Simulation summary

Formula & Symmetry & Case & Theory & Result \\
\hline
rock-salt PbSe & Fm-3m & +3.6% uniaxial strain along [001] & PBEsol & E$_{strain}$ 13.26 meV per atom; tension-positive uniaxial stress 3.887 GPa \\
B3 ZnO & - & +1.2% biaxial strain in the (001) plane & PBE+D3 & E$_{strain}$ 0.786 meV per atom; mean in-plane stress (negative in compression) 0.883 GPa \\